BaCdSbF in P4/nmm by r2SCAN with spin-orbit coupling → signed inversion gap at the r2SCAN level (positive if normal, negative if inverted) 0.72 eV
lanthanum sulfide bromide (LaSBr) in Pmn21, orthorhombic by DFT-PBE → optical dielectric constant 5.22, frequency of the softest optical mode at the Brillouin-zone center 40 cm⁻¹, ω_max(Γ) with LO–TO splitting 294 cm⁻¹, average polar-mode frequency ⟨ω⟩ 89 cm⁻¹
Ca2Ga2I in P63/mmc, hexagonal by DFT-r2SCAN → lowest Drude plasma frequency in any crystal direction 0.60 eV, maximum plasma frequency over all directions 2.53 eV, square root of the Fermi-surface average of v_F² 4.48 10⁵ m/s, ρ × λ 50.2 10⁻¹⁶ Ω m², ρ0λ along the optimal transport axis 34.4 10⁻¹⁶ Ω m², ρλ along the worst axis 592.6 10⁻¹⁶ Ω m²
calcium iodate (Ca(IO3)2) in P21, monoclinic by DFT-r2SCAN → maximum thickness-extensional electromechanical coupling k_t² 37.8 %, maximum longitudinal piezoelectric coefficient d33 65.3 pC/N, highest longitudinal piezoelectric stress constant 0.94 C/m², maximum longitudinal piezoelectric voltage coefficient 758.1 mV m/N, piezoelectric d coefficient for hydrostatic loading 51.1 pC/N, max. piezoelectric shear coefficient d_shear 52.4 pC/N
LiSrBiTe in I4/mmm by DFT-PBE → net spin moment 0.00 μB per atom
LiBiSe2 in I41/amd, tetragonal by DFT-r2SCAN → formation energy from the elements -0.79 eV atom⁻¹
Hg3OI in P-1, triclinic by r2SCAN+rVV10 → mean refractive index change per unit pressure 108.83 10⁻³ per GPa, maximum acousto-optic figure of merit M2 for longitudinal waves 793.15 10⁻¹⁵ s³/kg, maximum Brillouin figure of merit n⁷p²/(ρv) 4653 10⁻⁹ m² s/kg
Cd3O2Cl2 in P21/c, monoclinic by r2SCAN+rVV10 → net spin moment 0.00 μB per atom
Rb2HfS3 in Cmcm by DFT-HSE06 → theoretical band gap Eg 2.84 eV
TaSF3 in Immm, orthorhombic by r2SCAN+rVV10 (remark: without LO-TO splitting) → highest phonon wavenumber at q = 0 (without LO–TO splitting) 653 cm⁻¹
germanium monosulfide (GeS) in Cmc21, orthorhombic by r2SCAN+rVV10 → formation energy from the elements -0.20 eV atom⁻¹ [experiment: GeS (orthorhombic, Pnma): formation enthalpy = -69 kJ/mol]
TaW2Al8 in C2/m, monoclinic by DFT-r2SCAN → net spin moment 0.00 μB per atom
tolovkite (IrSbS) in P213 by DFT-r2SCAN → formation energy from the elements -0.59 eV atom⁻¹
Ga2SbSeBr in Pmn21, orthorhombic by DFT-HSE06 → formation energy from the elements -0.58 eV atom⁻¹
ScMoGeH in I4/mmm, tetragonal by DFT-PBEsol → net spin moment 0.00 μB per atom
Ba3PtN in Cmcm, orthorhombic by DFT-PBEsol → mean atomic volume 28.1 Å^3/atom
USi3 in Pm-3m by DFT-r2SCAN → mass per unit volume 8.20 g cm⁻³, energy relative to competing phases 9 meV per atom, electronic density of states at the Fermi level N(EF) 0.46 per eV per atom [experiment: density = 8.11 g/cm³]
CaHf2S4 in P2/m, monoclinic by r2SCAN, from the optical spectrum → free-carrier plasma energy 4.13 eV
Pb2MgTeO6 in Fm-3m by DFT-r2SCAN → optical dielectric constant 5.12, frequency of the softest optical mode at the Brillouin-zone center -105 cm⁻¹, ω_max(Γ) with LO–TO splitting 769 cm⁻¹
lead(II) iodide (PbI2) in Pmmn, orthorhombic by r2SCAN+rVV10 → mass per unit volume 5.92 g cm⁻³, energy relative to competing phases 43 meV per atom, cohesive energy (E_coh) 2.69 eV atom⁻¹ [experiment: PbI2 (P-3m1): cohesive energy = 2.02 eV per atom (heats of formation); PbI2 (hexagonal (brucite type), P-3m1): density = 6.16 g/cm³]
sodium bismuth sulfide (NaBiS2) in I41/amd, tetragonal by r2SCAN+rVV10 → net spin moment 0.00 μB per atom
CaSiI4 in P21/m, monoclinic by r2SCAN+rVV10 → vertical energy spacing from the valence band edge to the next band below 0.26 eV, minimum energy separation to the next conduction band for states near the CBM 0.19 eV, minimum splitting between the top two valence bands near the VBM 0.04 eV, smallest principal electron effective mass in the layer plane 0.23 m_e, in-plane m*e,max/m*e,min 212.8
CsNaPtP2 in Cmcm, orthorhombic by DFT-HSE06 → theoretical direct band gap 1.15 eV
CaAg2Tl in Fm-3m, cubic by DFT-r2SCAN → mass per unit volume 8.62 g cm⁻³, cohesive energy (E_coh) 2.68 eV atom⁻¹, electronic density of states at the Fermi level N(EF) 0.389 per eV per atom
Lu2Ni in I4/mcm, tetragonal by DFT-r2SCAN → mass per unit volume 10.39 g cm⁻³, energy relative to competing phases 74 meV per atom, cohesive energy (E_coh) 4.68 eV atom⁻¹, electronic density of states at the Fermi level N(EF) 1.11 per eV per atom
CdSnAsP in I212121, orthorhombic by r2SCAN+rVV10 → mass per unit volume 5.27 g cm⁻³, energy relative to competing phases 4 meV per atom, cohesive energy (E_coh) 3.02 eV atom⁻¹
YbIn2Te3 in I4/mmm, tetragonal by DFT-r2SCAN → mean atomic volume 31.3 Å^3/atom
CaZn2AsP in Pnma by DFT-r2SCAN → mass per unit volume 4.64 g cm⁻³, energy relative to competing phases 85 meV per atom, cohesive energy (E_coh) 3.00 eV atom⁻¹
thallium(III) arsenate (TlAsO4) in I-4, tetragonal by DFT-HSE06 → theoretical direct band gap 3.56 eV
cesium ditungstate (Cs2W2O7) in C2/c, monoclinic by r2SCAN, of the electrons alone, at long wavelengths → refractive index 1.613, optical birefringence 0.020
RbO2H in Cmc21, orthorhombic by DFT-HSE06 → theoretical direct band gap 4.99 eV
B1 yttrium phosphide by DFT-r2SCAN → ρ(300 K) for 8 nm × 8 nm wire from r2SCAN 131.8 μΩ-cm, weight resistivity due to phonon scattering (T = 300 K) 149.7 μΩ cm g/cm³